First-principles data

PBE0-D3(BJ)//ωB97X-D3(BJ) predicts that gaseous MoO(OEt)⁺ (triplet, cation of: ethoxooxomolybdenum) (remark: the singlet is spin-contaminated, so the true gap is probably about twice this) has a ΔE(triplet → singlet) excluding zero-point energy of 0.29 eV.
B2GP-PLYP-D3(BJ)//ωB97X-D3(BJ) gives gaseous ZrF(NMe2) (name: (dimethylamido)fluorozirconium) (remark: the singlet is spin-contaminated, so the true gap may differ much; a ground state's spin is unsure) a ΔE(triplet → singlet) excluding zero-point energy of 0.04 eV.
ωB97M-V//ωB97X-D3(BJ) gives gaseous WSCl3⁻ (triplet, anion of: trichlorosulfidotungsten) (remark: the singlet is spin-contaminated, so the true gap is probably about twice this) a ΔE(triplet → singlet) excluding zero-point energy of 0.28 eV.
r2SCAN-D4//ωB97X-D3(BJ) predicts that gaseous WOCl⁻ (triplet, anion of: chlorooxotungsten) (remark: the singlet is spin-contaminated, so the true gap is probably about twice this; a ground state's spin is unsure) has a ΔE(triplet → singlet) excluding zero-point energy of -0.07 eV.
ωB97M-V//ωB97X-D3(BJ) predicts that gaseous RhBr2⁻ (triplet, anion of: rhodium dibromide) (remark: the singlet is spin-contaminated, so the true gap is probably about twice this) has a ΔE(triplet → singlet) excluding zero-point energy of 0.41 eV.
ωB97M-V//ωB97X-D3(BJ) gives gaseous RhCp(N2) (name: (cyclopentadienyl)(dinitrogen)rhodium) (remark: the singlet is spin-contaminated, so the true gap may differ much; a ground state's spin is unsure) a ΔE(triplet → singlet) excluding zero-point energy of 0.11 eV.
B2GP-PLYP-D3(BJ)//ωB97X-D3(BJ) predicts that gaseous NbS⁺ (triplet, cation of: niobium monosulfide) (remark: the singlet is spin-contaminated, so the true gap is probably about twice this; spin-contaminated) has a ΔE(triplet → singlet) excluding zero-point energy of 0.20 eV.
ωB97M-V//ωB97X-D3(BJ) predicts that gaseous Ni(allyl)⁻ (triplet, anion of: (allyl)nickel) (remark: the singlet is spin-contaminated, so the true gap is probably about twice this) has a ΔE(triplet → singlet) excluding zero-point energy of 0.11 eV.
r2SCAN-D4//ωB97X-D3(BJ) predicts that gaseous MoO2Me⁻ (triplet, anion of: methyldioxomolybdenum) (remark: the singlet is spin-contaminated, so the true gap may differ much; a ground state's spin is unsure) has a ΔE(triplet → singlet) excluding zero-point energy of 0.08 eV.
B2GP-PLYP-D3(BJ)//ωB97X-D3(BJ) predicts that gaseous TaHCl2 (name: dichlorohydridotantalum) (remark: the singlet is spin-contaminated, so the true gap is probably about twice this) has a ΔE(triplet → singlet) excluding zero-point energy of 0.20 eV.
ωB97M-V//ωB97X-D3(BJ) predicts that gaseous ReOCl3 (name: trichlorooxorhenium) (remark: the singlet is spin-contaminated, so the true gap is probably about twice this) has a ΔE(triplet → singlet) excluding zero-point energy of 0.27 eV.
PBE0-D3(BJ)//ωB97X-D3(BJ) gives gaseous IrHCl⁻ (triplet, anion of: chlorohydridoiridium) (remark: the singlet is spin-contaminated, so the true gap is probably about twice this) a ΔE(triplet → singlet) excluding zero-point energy of 0.38 eV.
r2SCAN-D4//ωB97X-D3(BJ) gives gaseous Ir(OAc)2⁺ (triplet, cation of: bis(acetato)iridium) (remark: the singlet is spin-contaminated, so the true gap is probably about twice this) a ΔE(triplet → singlet) excluding zero-point energy of 0.24 eV.
B2GP-PLYP-D3(BJ)//ωB97X-D3(BJ) predicts that gaseous PdF4 (name: palladium tetrafluoride) (remark: the singlet is spin-contaminated, so the true gap is probably about twice this) has a ΔE(triplet → singlet) excluding zero-point energy of 0.24 eV.
PBE0-D3(BJ)//ωB97X-D3(BJ) predicts that gaseous Mn(MeCp)(CO)2 (name: dicarbonyl(methylcyclopentadienyl)manganese) (remark: a ground state's spin is unsure) has a ΔE(triplet → singlet) excluding zero-point energy of 0.29 eV.
PBE0-D3(BJ)//ωB97X-D3(BJ) predicts that gaseous Te(iPr)⁺ (triplet, cation of: isopropyltellurium) (remark: the singlet is spin-contaminated, so the true gap is probably about twice this) has a ΔE(triplet → singlet) excluding zero-point energy of 0.36 eV.